Within r2SCAN, Pd4Pt4Te in I4/mmm, #139 is found to have a bandgap calculated with spin–orbit coupling (SOC) of 0.00 eV.

Within r2SCAN, Cr2FeIrN in Pmm2, #25 is found to have a bandgap calculated with spin–orbit coupling (SOC) of 0.00 eV.